DFT results

| crystal | space group | functional | energy of formation [eV per atom] |
|---|---|---|---|
| AgMnP2O8 | C2/m, #12 | r2SCAN+U | -1.92 |
| Cu2YSrO5 | P4/mmm, #123 | DFT-r2SCAN | -2.12 |
| AlBi3Ag3S8 | R-3m, #166 | DFT-r2SCAN | -0.43 |
| BiPd2Te | P-6m2, #187 | DFT-r2SCAN | -0.35 |
| Ag7Au2 | P-31m | DFT-r2SCAN | -0.04 |
| Bi5Sc6Sb | C2/m, #12 | r2SCAN+rVV10 | -0.90 |
| ZnAgPd6 | P4/mmm, #123 | DFT-r2SCAN | -0.18 |
| Sc3RhAl3Sn2 | P-62m | DFT-r2SCAN | -0.76 |
| MgLa2SiO6 | R-3, #148 | DFT-r2SCAN | -3.44 |
| MnGdCsO3 | Cmcm, #63 | r2SCAN+U | -2.52 |
| ZnNiP2O7 | P-1 | r2SCAN+U | -2.18 |
| GaTi4MgC2 | P-6m2, #187 | DFT-r2SCAN | -0.69 |